r²SCAN predicts that Au2CaSiSe2Te2 (C2) (remark: doubtful: the cell's symmetry or starting geometry may have kept it from a lower structure) has a ΔE$_f$ of -0.6 eV per atom.
r²SCAN+D3(BJ) gives barium strontium zirconium oxide (Ba$_5$SrZrO$_8$) (Immm) a ΔE$_f$ of -3.1 eV per atom.